DFT results

HSE06 run on amorphous In40O60, Se_In, mean of the individual site values (remark: this method failed its lab check; a learned potential made the glass; often metastable) finished: (+1/0) defect level above the top of the valence band = 3.13 eV, (+1/0) defect level below the bottom of the conduction band = -1.02 eV